Computed values

GaN, gallium vacancy complexed with manganese at the gallium position, charge 0, spin 5/2, about Cs symmetry, nucleus: Ga with 4 N at 1.92 to 1.95 Å, 5.54 Å from the atom with the most spin, mean of 2 alike / PBEsol on HSE06 geometries (remark: may be spin-contaminated; not a gapped ground state in this method) / ⁶⁹Ga quadrupole coupling constant: 10.6 MHz / site spin magnetisation (Voronoi-cell integration): -0.002 electrons
amorphous 3:2:1 indium-gallium-zinc oxide, In atom (neighbours O at 2.01, 2.10, 2.11 and 2.21 Å; H at 1.75 Å; nearest metal In at 3.16 Å; 1.75 Å from the defect) at an O vacancy holding two H (charge 0; as two H on metals; the missing O was bonded to 3 In and 1 Ga; nearest metals In at 2.1 Å, Ga at 2.2 Å, In at 2.4 Å, In at 2.4 Å and Ga at 3.7 Å) / r2SCAN ΔSCF (remark: not checked against measurements; a learned potential made the glass) / ΔEB(In 3d) with respect to the pristine-film In average: -0.72 eV
amorphous 10:1:1 indium-gallium-zinc oxide, O atom (bonded to 3 In; 2.68 Å from the defect) at an O vacancy holding one H (charge -1; as H on metal; the missing O was bonded to 3 In; nearest metals In at 1.8 Å, In at 2.2 Å, In at 2.2 Å, In at 2.9 Å and In at 3.6 Å) / r²SCAN (remark: such values missed their lab check; a learned potential made the glass; it may ionize in a larger cell; metals trap two of the electrons, and in HSE06 such forms are almost never as stable as charge +1) / ¹⁷O quadrupolar coupling constant C_Q: -2.79 MHz / EFG asymmetry parameter η: 0.83
O vacancy with 2 N in place of 2 O beside it near the interface of HfO2 on Si(001), a-HfO₂ region, 0.3 Å from interface 1 (top face of Si(001) facing HfO₂) / HSE06 (remark: one site in one model; one charge is only metastable; the defect moves or rebonds away from this site; includes a wider rearrangement of the stack; its rebonding leaves an atom further out short of a bond; this method missed its lab check) / 0/-1 CTL with respect to the VBM of Si: 3.16 eV / 0/-2 CTL with respect to the VBM of Si: 2.02 eV
tetragonal P42/nmc HfO₂ with Gd substituting 6.25% of the cation sites and charge-compensating vacancies on 1.56% of the O sites, coherent with the (111) plane of the polar phase at 0% biaxial strain, in its own most stable orientation, one SQS supercell (Hf₃₀Gd₂O₆₃) / r²SCAN (remark: the same calculation in r2SCAN+rVV10 missed its lab check; the tetragonal cell is distorted, and is tetragonal only on average) / energy relative to the polar orthorhombic Pca2_1 film: 38.4 meV per formula unit
Co substitution for Ni at the (101) TB in MnP-type NiSi, most favorable segregation site, 1 solute per 1.01 nm² / r²SCAN / nearest Si neighbour distance from the Co solute: 2.22 angstrom / nearest Ni neighbour distance from the Co solute: 2.61 angstrom / atoms-in-molecules (AIM) charge of the Co solute atom: -0.70 e / Co solute Voronoi volume: 11.3 Å^3
monoclinic HfO₂, zirconium at the hafnium position complexed with zirconium at the hafnium position, total magnetic moment 0 μB for q = 0 and 1 μB for q = -1 / DD-r2SCAN / mass-weighted displacement ΔQ between charge states 0 and -1: 2.07 amu^½ Å / maximum atomic displacement between charge states 0 and -1: 0.18 angstrom
CCHCH₂CHC* dissociation to CCHCHCHC* + H* at the (111) surface of platinum / harmonic transition-state theory on optB88-vdW//rev-vdW-DF2 (remark: the same calculation in rev-vdW-DF2 missed its lab check on barriers) / base-10 logarithm of the forward reaction rate constant in s⁻¹ at 200 °C: 2.2 / base-10 logarithm of the forward reaction rate constant in s⁻¹ at 300 °C: 4.1 / base-10 logarithm of the forward reaction rate constant in s⁻¹ at 400 °C: 5.5 / log10 kb (s⁻¹ per site, unit coverages) at 300 °C: 2.4
AlH₂Cl on Al/Cu-terminated η2-CuAl(001) (axis setting b < c < a) / r2SCAN+rVV10//rev-vdW-DF2 (remark: the same calculation in rev-vdW-DF2 missed its lab check) / adsorption energy (negative values indicate binding): -2.35 eV / energy of formation from Al(s), HCl(g) and H₂(g): -2.45 eV
adsorbed tungsten cluster of 2 atoms on clean monoclinic WO₃(001), unreacted adsorbed state / rev-vdW-DF2 (remark: the same calculation in r2SCAN+rVV10 missed its lab check; an atom lies within the surface; may include a change of the surface itself; rests on an intact structure that is metastable against reacting with the surface) / E(heaped or upright) − E(flat-lying): 0.06 eV
alpha-cristobalite SiO₂ (101) surface carrying 4.9 × 10¹⁴ single silanols/cm², band of the symmetric C-H stretch of CH3 bonded to C (2 modes per cell) at the reacting site after the step O-HfCl3* + iPrOH → O-HfCl2(OiPr)* + HCl (earlier: HfCl4 binds at O-H and loses Cl as HCl), simulation cell of 1.6 nm² / r2SCAN+rVV10 (remark: such values missed their lab check in r2SCAN+rVV10; the product may have lower forms) / intensity-weighted mean harmonic frequency: 3019 cm-1 / anharmonic frequency (Morse estimate): 2892 cm-1 / harmonic wavenumber with deuterium substituted for hydrogen: 2169 cm-1
Cu (Fm3̄m), Mo randomly substituted for Cu, defect-to-lattice-site ratio 5.8:100, initial spin moments aligned parallel / PBEsol (remark: relaxed without spin) / typical nearest-neighbour Mo–Mo separation: 3.16 angstrom / typical nearest-neighbor distance from Mo to Cu: 2.56 angstrom / typical nearest-neighbour Cu–Cu separation: 2.50 angstrom
a-In-Ga-O (cation ratio In:Ga = 2:1), O atom (bonded to 2 In and 1 Ga at 1.90 to 2.21 Å), pristine structure from quench run 3 / r2SCAN with semicore states (remark: such values missed their lab check; a learned potential made the glass) / ¹⁷O quadrupolar coupling constant C_Q: 4.53 MHz
interstitial H near the interface of Al2SiO5 on GaN(0001), 2.8 Å into the amorphous Al2SiO5 from interface 2, the N face, (000-1), of GaN against Al2SiO5, bonded to 1 O at charge +1, bonded to 1 Al at charge -1 / HSE06 (remark: one site in one model; its depth differs with its charge) / total spin magnetisation in charge state +1: 0.00 Bohr magnetons / nearest-neighbour distance of the H atom (H–O), q = +1: 0.959 angstrom / IAO partial charge on H (charge state +1): 0.41 e
hydroxylated β-Ga2O3(010), with 5.8 terminal OH and 5.8 bridging OH per nm², reaction OH* + N2H4 → NHNH2* + H2O (surface group's replacement), 1.37 nm² cell / rev-vdW-DF2//r2SCAN+rVV10 (remark: not checked against measurements; the barrier may be largely the molecule's release from another site) / Ea from the adsorbed state: 1.08 eV / ETS relative to separated reactants: -0.28 eV / ΔE‡_rev (adsorbed products): 0.02 eV
clean Ge(001)-2×1, band of the antisymmetric deformation of GeH3 bonded to Ge (2 modes per cell) at the reacting site after the step GeH4(g) → GeH3* + H* (at the two atoms of one dimer (bare Ge and bare Ge)), 2.6 nm² cell / PBEsol (remark: not checked against measurements; the product may have lower forms; rough, from few k-points) / sum of the two in-plane components of the infrared intensity per cell: 91 km/mol
ordered Hf₀.₅Zr₀.₅O₂ (Pc), aluminum at the zirconium position complexed with aluminum at the hafnium position, polar orthorhombic phase, Hf and Zr in alternate (001) planes, charge -1, spin 1/2, about C1 symmetry, nucleus: Hf with 7 O at 2.00 to 2.42 Å, 2.42 Å from the atom with the most spin / DD-PBE0 on HSE06 geometries (remark: this charge is never the stable one) / site spin magnetisation (Voronoi-cell integration): -0.007 electrons
amorphous 1:1:4 indium-gallium-zinc oxide, O atom (neighbours Ga at 1.82 Å (which has 5 O), Zn at 1.91 Å (4 O), In at 2.10 Å (6 O)), defect-free, melt-quenched sample 6, broadened by 1 eV, energy scale aligned to the experimental peak of ZnO / r2SCAN with half a core hole (remark: not checked against measurements; a learned potential made the glass) / peak absorption cross section at the oxygen K edge (1st peak out of 4): 1.04 Mb / X-ray absorption cross-section σ at the 2nd of 4 O K-edge peaks: 0.94 Mb / photoabsorption cross-section σ at the 3rd of 4 O K-edge peaks: 0.53 Mb / O K-edge absorption cross section at the 4th of 4 peaks: 0.49 Mb
a 6-atom Mn cluster on Ag(111), lowest form found, unreacted with the surface / RPBE (remark: the same calculation in r2SCAN+rVV10 missed its lab check) / energy gain per atom on clustering of isolated adatoms (positive if clustering is favorable): 0.59 eV / dissociation energy for loss of one atom as an isolated adatom: 0.82 eV / Eb = (E_slab + n E_atom − E_cluster/slab)/n: 2.00 eV / fragmentation energy into adsorbed clusters of 4 and 2 atoms: 1.30 eV / fragmentation energy into adsorbed clusters of 3 and 3 atoms: 1.21 eV
amorphous InGaZnO4, O atom (bonded to 1 In, 1 Ga and 1 Zn; 3.18 Å from the defect) at an O vacancy holding one H (charge -1; as H on metal; the missing O was bonded to 1 In, 2 Ga and 1 Zn; nearest metals Zn at 1.9 Å, Ga at 1.9 Å, In at 2.5 Å, Ga at 2.9 Å and Ga at 3.1 Å) / r²SCAN (remark: not checked against measurements; a learned potential made the glass; it may ionize in a larger cell; metals trap two of the electrons, and in HSE06 such forms are almost never as stable as charge +1; includes a lasting rearrangement of the glass; without the cell's charged background, about 0.2 eV higher per unit of positive charge; with the core hole its sign may differ) / O 1s binding energy shift in the initial-state approximation, relative to the O mean in the pristine film: -0.10 eV / ΔEB(O 1s, initial state) with respect to the same site in the defect-free cell: 0.10 eV
SiGe (space group F-43m) doped with 7.3×10²⁰ cm⁻³ V occupying 3.12% of the Si sublattice, ordered alloy, periodic dopants in charge state q = 0, undoped lattice parameters from r2SCAN, w/o SOC / r²SCAN (remark: not checked against measurements) / majority-spin V d level centre in the valence band, measured from the valence-band maximum: -0.47 eV / bottom of the majority-spin V d level in the valence band (above the valence band edge): -1.21 eV / E_top of the majority-spin V d valence-band level, E − E_VBM: -0.17 eV / filling of the majority-spin V d level in the valence band: 99 % / share on V of the majority-spin V d level in the valence band: 59 %
single He atom on a freestanding 1H-WSe₂ monolayer with one Se vacancy in the top surface, in its physisorption potential well on the upper side / r2SCAN+rVV10 / net spin magnetisation: 0.00 Bohr magnetons
aqueous conversion of [TeF3(OH)] (seesaw, singlet) to [TeF3(OH)(H2O)] (square pyramidal, singlet), stoichiometry completed with H₂O(l) / r2SCAN-D4/SMD//B3LYP-D4 with no outer waters (remark: not checked against measurements) / standard Gibbs energy difference (products − reactants) at 25 °C: -0.5 kJ mol⁻¹
aqueous speciation reaction [As(C₂H₃O₂)(OH)₂] + C₂H₄O₂ = [As(C₂H₃O₂)₂(OH)] + H₂O, ligand, in any protonation state: acetate / DLPNO-CCSD(T)/CBS//B3LYP-D4 plus ωB97M-V/SMD solvation with no outer waters (remark: not checked against measurements, and ωB97M-V/SMD's mean absolute error on binding constants is 9.3 log units) / base-10 logarithm of the equilibrium constant at 25 °C: -3.2